crystal	space group	system	experiment	method	remark	formation enthalpy [eV/atom]
Cs4AgAuPAs	Cm	-	-	DFT (PBEsol)	-	-0.42
Ga$_{4}$In$_{3}$Sb$_{7}$	R3m, rhombohedral	-	-	TM	doubtful: it includes the strain energy of another functional's geometry	-0.03
HgTe	P4$_{2}$/mnm, tetragonal	-	HgTe (F-43m): formation enthalpy = -33.9 kJ/mol, or -0.176 eV/atom (298 K)	WC	doubtful: it includes the strain energy of another functional's geometry	-0.11
InGaAl4Sb6	P3m1	-	-	PET-MAD-S 1.6 (machine-learned potential)	-	-0.24
In$_{2}$Zr$_{2}$Sc$_{4}$ON	I4/mmm, tetragonal	-	-	r2SCAN+rVV10	-	-1.39
TlNaK$_{2}$I$_{4}$	P2/m, monoclinic	-	-	DFT (PBEsol)	-	-1.34
Ga$_{2}$NiS$_{4}$	C2/m, monoclinic	-	-	DFT-LDA	doubtful: it includes the strain energy of another functional's geometry	-0.64
RaBaSe2	R-3m	-	-	optB88-vdW	-	-2.12
BiSb$_{3}$SeTe$_{5}$	Cm, monoclinic	-	-	rVV10	-	-0.17
PbRh$_{4}$La$_{4}$Si$_{3}$	I4mm, tetragonal	-	-	PET-MAD-S 1.6 (machine-learned potential)	-	-0.87
YScSi	P4/nmm	-	-	MACE-MPA-0 (machine-learned potential)	-	-0.66
Ga$_{3}$InAs$_{2}$SbP	Pm, monoclinic	-	-	AM05	-	-0.22
GaZnAgTi	P4mm, tetragonal	-	-	PET-OMAD-S (machine-learned potential)	-	-0.22
Ga3AlAsSb3	Pmm2	-	-	vdW-DF3-opt2	-	-0.19
Pb3SnS2Se2	Cmmm	-	-	DFT-LDA	-	-0.54
CdCu$_{2}$GeSeTe$_{3}$	Cm, monoclinic	-	-	HSE06 hybrid DFT	-	-0.34
ordered Cs$_{1.5}$K$_{0.5}$Se	P$\bar{4}$m2, tetragonal	-	-	r2SCAN meta-GGA	-	-1.26
Ca$_{2}$LiNaAsP	Pm, monoclinic	superlattice with a 2 + 2 repeat	-	r2SCAN+D3(BJ)	-	-1.09
BiLi$_{2}$Rb	Pmmn, orthorhombic	-	-	WC	-	-0.54
Sn$_{2}$RhIrMg$_{4}$	P$\bar{6}$m2, hexagonal	-	-	rVV10	-	-0.38
W3Nb	Ama2	-	-	HSE06 hybrid DFT	doubtful: it includes the strain energy of another functional's geometry	0.10
Cd3Mg2STe4	Imm2	-	-	PET-OMAD-S (machine-learned potential)	-	-0.59
stannite InZn$_{2}$CuS$_{4}$	-	-	-	DFT (PBEsol)	-	-0.67
RhPS	P2$_{1}$3, cubic	-	-	r2SCAN meta-GGA	-	-0.86
GaAuTiSc	P4mm, tetragonal	-	-	OFR2	-	-0.54
HfZrTiS2Se4	Cm	-	-	r2SCAN+rVV10	doubtful: it includes the strain energy of another functional's geometry	-1.57
SbCu	P6$_{3}$/mmc, hexagonal	-	-	MS2	-	-0.03
In2BiSbTe4	P2/m	-	-	SOGGA	-	-0.19
PtCoHf$_{2}$Ge$_{2}$	P3m1, trigonal	-	-	MACE-MPA-0 (machine-learned potential)	-	-0.75
PtRhTa	Imm2, orthorhombic	-	-	r2SCAN+SOC	-	-0.65
Sr3In2O5Se	P4/mmm	-	-	HSE06 hybrid DFT	-	-2.11
NiRhIr$_{2}$	I$\bar{4}$m2, tetragonal	-	-	PET-OMat-S (machine-learned potential)	-	-0.02